Computed values

Rb2CdMnF6 (Fm-3m)
functional: r2SCAN+U
dNN(Mn–F): 2.11 Å
dNN(Cd–F): 2.22 Å
dNN(Rb–F): 3.06 Å

K₅RbAs₂ (P3m1)
functional: r2SCAN+rVV10
dNN(K–As): 3.33 Å
dNN(Rb–K): 3.46 Å

Pd₉Fe₂Mn (P4/mmm)
functional: DFT (r2SCAN)
dNN(Fe–Pd): 2.70 Å
dNN(Pd–Pd): 2.72 Å
dNN(Mn–Pd): 2.74 Å

SnZn₈Au₆ (R3̄)
functional: DFT (r2SCAN)
dNN(Au–Zn): 2.54 Å
dNN(Au–Sn): 2.79 Å

Na₂HP₃O₉ (P1̄)
functional: DFT (r2SCAN)
dNN(H–O): 1.07 Å
dNN(P–O): 1.48 Å
dNN(Na–O): 2.31 Å

PtRh₅Mg₂B₂ (P4/mbm)
functional: DFT (r2SCAN)
dNN(Rh–B): 2.11 Å
dNN(Rh–Pt): 2.68 Å
dNN(Mg–B): 2.70 Å

Mn₂NiSr₈N₈ (C2/m)
functional: DFT (r2SCAN)
dNN(Mn–N): 1.73 Å
dNN(Ni–N): 1.76 Å
dNN(Sr–N): 2.52 Å

MnPd6Al5 (Cmmm)
functional: DFT (r2SCAN)
dNN(Pd–Al): 2.61 Å
dNN(Mn–Pd): 2.68 Å